| crystal | space group | theory | result |
|---|---|---|---|
| cubic LaCu$_{12}$Be | Fm$\bar{3}$c | r2SCAN | interband ε$_2$ at 3 eV 12; interband ε$_2$ at 5 eV 4.6 |
| rhombohedral CaNi$_3$(CO$_3$)$_4$ | R32 | r2SCAN+U | electron effective mass m* 6.90 m0 |
| trigonal Rb$_2$PuAs$_2$O$_6$ | P$\bar{3}$m1 | r2SCAN+U | enthalpy of formation -2.18 eV atom⁻¹ |
| monoclinic Cd$_2$VO$_3$(PO$_4$) | Cm | r2SCAN | theoretical minimum direct band gap 3.35 eV |